Formula	Symmetry	Theory	Result
ZnS2O7	P-1	DFT (r2SCAN)	electron density-of-states effective mass 0.56 m_0; effective density of states in the conduction band at room temperature 1e+19 cm⁻³; spacing of the two lowest CBs 1.53 eV; hole mass 5.3 m_0; hole DOS effective mass 7.0 m_0; effective density of states at the valence band edge at room temperature 4.7e+20 cm⁻³
CeOCl	No. 129	r2SCAN+U	average partial charge on cerium by Bader partitioning 2.12 e; average partial charge on oxygen by Bader partitioning -1.33 e; average partial charge on chlorine by Bader partitioning -0.79 e